La7Nb3W4O30 (R3) by r²SCAN with the gap of HSE06, with independent particles → highest principal long-wave refractive index 2.24, energy of the single oscillator that stands for its dispersion 8.4 eV
SnV6O12 (R-3) by r²SCAN, with independent particles → film's extinction coefficient k at 248 nm 0.86, film's refractive index n at 248 nm 2.91